Pd4InBi (space group P-6m2) by PET-OMat-S (machine-learned potential) -> elastic constant C44 7.75 GPa, ν (Hill average) 0.426, aggregate compressional wave velocity VP 3.512 km s⁻¹, speed of sound (shear waves, polycrystal) 1.261 km s⁻¹, θD from the mean sound velocity 162.6 K
Fe-Ga-Al compound Fe9Ga2Al (space group I4/mmm) by PET-OMat-S (machine-learned potential) -> isotropic shear modulus μ (Hill approximation) 42.03 GPa, isotropic Young's modulus in the Voigt–Reuss–Hill (VRH) scheme 112.3 GPa, elastic constant C11 239.4 GPa, elastic constant C12 -7.31 GPa, elastic constant C13 111.7 GPa, elastic constant C33 115.6 GPa
ordered GaSe0.5S0.5, two-dimensional (2D) nanosheet, in-plane εxx = εyy = +2% by HSE03 -> calculated E_gap 2.64 eV
ordered Hg0.25Zn0.75Te (space group P3m1) by GGA-PBEsol -> average volume per atom 29.4 Å^3/atom
Cd3In2SiO8 (space group Cm), +1% biaxial strain in the (100) plane by GGA-PBE (remark: doubtful: the gap is so narrow that the bands may be inverted) -> conduction-band effective mass 0.16 mₑ
ordered Sn0.3Ge0.3Si0.4 (space group Imm2) by GGA-PBE -> formation enthalpy 0.11 eV per atom
Na-Mg-Sn compound Na2Mg5Sn3 (space group I4/mmm) by GGA-PBEsol -> average volume per atom 25.5 Å^3/atom
Co-Ni-Pt compound Co3NiPt4 (space group Im-3m) by EAM (force field) -> average volume per atom 12.4 Å^3/atom
LaLiOS (space group P4/nmm) by r²SCAN (remark: doubtful: it includes the strain energy of another functional's geometry) -> formation enthalpy -2.74 eV per atom
NiO (nickel oxide) (space group R-3m), sheared by +1.8% between the [1-100] and [0001] axes by GGA-PBEsol -> mean NN distance 2.051 Å, minimum first-shell coordination distance d_min of O 2.051 Å, longest O bond length in the first coordination shell 2.078 Å
Hf2W2S3Te5 (space group Pm) by MACE-MPA-0 (machine-learned potential) (remark: doubtful: it includes the strain energy of another functional's geometry) -> formation enthalpy -0.58 eV per atom
ordered Sn0.5Si0.5O2 (space group P2), uniaxial [100] strain of -1.5% by PBE+D3(BJ) -> hole conductivity effective mass (directional harmonic mean) 4.235 mₑ
Mn-Sn compound Mn3Sn (space group P6_3/mmc), under biaxial strain of +0.8% in the (0001) plane by GGA-PBEsol -> net magnetization 1.25 μB/atom
α-Sr3P2O8, under biaxial strain of -0.8% in the (0001) plane by DFT-LDA -> min. optical phonon freq. at Γ (imag. as negative) 59.94 cm⁻¹, average electronic part of the relative permittivity 3.252, static refractive index n(0) averaged over directions 1.803, optical anisotropy Δn (ne − no) 0.011
Fe3PdB2 (iron palladium boride) (space group Fmm2) by GGA-PBE (remark: doubtful: it includes the strain energy of another functional's geometry) -> formation enthalpy -0.11 eV per atom
Li2TaNbO6 (lithium tantalum niobium oxide) (space group R-3), under biaxial strain of +1.2% in the (0001) plane by GGA-PBEsol -> elastic strain energy 2.009 meV atom⁻¹, average in-plane stress (tensile positive) 2.867 GPa
HfPdNi2Ge2 (hafnium palladium nickel germanide) (space group P4mm), sheared by +3.6% between the [100] and [001] axes by SevenNet-l3i5 (machine-learned potential) -> elastic strain energy -0.675 meV atom⁻¹, shear stress τ -0.335 GPa
cinnabar (HgS) (space group P3221), -2% biaxial strain in the (0001) plane by revPBE+D3(BJ) -> conduction-band effective mass 0.64 mₑ; vs experiment: unstrained HgS (zinc blende, F-43m): electron mass = 0.05 m_e
Cu3PBi (space group P-6m2) by PBE+D3 -> calculated E_gap 0.00 eV
MoS2 (molybdenum disulfide), two-dimensional (2D) nanosheet, uniaxial strain εxx = -1.5%, x ∥ shortest lattice vector by GGA-PBE -> calculated E_gap 1.73 eV
InGa2AlP4 (indium gallium aluminum phosphide) (space group Cm) by revPBE (remark: doubtful: it includes the strain energy of another functional's geometry) -> formation enthalpy -0.40 eV per atom
ordered Sn0.375Si0.625 (space group Pm) by GGA-PBEsol (remark: doubtful: the gap is so narrow that the bands may be inverted) -> hole conductivity effective mass (directional harmonic mean) 0.128 mₑ
Co4N (space group Pm-3m) by PW91 -> average volume per atom 10.3 Å^3/atom
cubic perovskite GeTiO3 by TPSS (remark: doubtful: it includes the strain energy of another functional's geometry) -> formation enthalpy -2.07 eV per atom